Calculated properties

LDA (VWN) predicts that 1T-lithium titanium disulfide has a calculated Eg of 0.00 eV.